Simulation summary

When Ta2NbSi6 [C222] is calculated with PET-OMat-S (machine-learned potential), the formation energy is -0.49 eV/atom.

When a 2D sheet of WSeS (tungsten sulfoselenide) (+2.25% uniaxial strain along a shortest lattice vector) is calculated with GFN1-xTB (tight binding), the conduction-band effective mass is 0.41 m0.

We ran PBEsol on rhombohedral ZnTlGaO₄ [R3m] (+0.75% biaxial strain in the (10-10) plane) and found that its atomic volume is 12.3 Å^3/atom.

We ran LDA on orthorhombic ordered Ba₀.₅Sr₀.₅ZnOS [Amm2] (-2.25% biaxial strain in the (001) plane) and found that its calculated band gap is 2.15 eV.

We ran PET-OMat-S (machine-learned potential) on tetragonal Hf₂Zr₂NbN₅ [I4/mmm] and found that its modulus of rigidity (Hill average) is 125.1 GPa, its aggregate Young's modulus Y (VRH) is 323.1 GPa, its elastic stiffness c11 is 430.7 GPa, its elastic stiffness c12 is 225.6 GPa, its elastic stiffness c13 is 134.3 GPa and its elastic stiffness c33 is 477.0 GPa.

We ran LDA on orthorhombic AuAg₂Sn₃ [Cmmm] and found that its electronic density of states near the Fermi level (within about 0.2 eV) is 0.379 states/eV per atom.

When fluorite cadmium fluoride [Fm-3m] (-3% uniaxial strain along [110]) is calculated with PBEsol+SOC (remark: doubtful), the harmonic average of the effective mass of holes over crystal directions is 2.864 m0.

We ran PBEsol on cubic Y₃PbC [Pm-3m] and found that its electronic density of states near the Fermi level (within about 0.2 eV) is 0.437 states/eV per atom, its modulus of rigidity (Hill average) is 64.54 GPa, its aggregate Young's modulus Y (VRH) is 154.5 GPa, its elastic stiffness c11 is 186.1 GPa, its elastic stiffness c12 is 34.28 GPa and its elastic stiffness c44 is 57.90 GPa.

We ran PET-MAD-S 1.6 (machine-learned potential) on tetragonal Ga₂AlNAs₂ [I-4m2] and found that its atomic volume is 18.5 Å^3/atom.

When cubic HfO2 [Fm-3m] (at 9 GPa) is calculated with r2SCAN, the harmonic average of the effective mass of holes over crystal directions is 0.704 m0.

We ran LDA on ScB2N3 [Amm2] and found that its calculated band gap is 0.29 eV.

When orthorhombic GeC₂O₆ [C222] is calculated with PBEsol, the atomic volume is 10.5 Å^3/atom.

When niobium iron antimonide half-Heusler is calculated with WC, the formation energy is -0.39 eV/atom.

When a 2D sheet of MoSSe (+1.2% uniaxial strain along a shortest lattice vector) is calculated with PBE, the average nearest-neighbor distance ⟨d_NN⟩ is 2.455 angstrom, the geometric thickness (center to center of the outermost atoms) is 3.224 angstrom, the minimum first-shell distance around Mo is 2.417 angstrom, the longest Mo bond length in the first coordination shell is 2.541 angstrom and the in-plane strain perpendicular to the loading direction is -0.288 %.

We ran PBE+U on trigonal Ba₂InVO₆ [P-3m1] and found that its net magnetic moment μ is 0.00 Bohr magnetons per atom.

When Ag2GeO3 [Cmc21] is calculated with MACE-MPA-0 (machine-learned potential), the lowest zone-centre optic mode frequency (negative when imaginary) is 20.38 cm-1.